{"formula": "RuO2", "sg": "P42/mnm", "xc": "HSE12s", "electronic density of states near the Fermi level (within about 0.2 eV) [states/eV per atom]": 0.127}